Computed values

formula	space group	system	method	mean nearest-neighbour (NN) spacing [angstrom]	vertical distance between the film's topmost and bottommost nuclei [angstrom]	shortest nearest-neighbor distance [angstrom]
tetragonal SrRu2As2	I4/mmm	(100) surface, 4.2 Å thick film	DFT-PBEsol	2.523	2.805	2.355
orthorhombic sodium bismuth disulfide	Fdd2	(010) surface, 5.8 Å thick film	DFT-PBEsol	2.606	3.279	2.514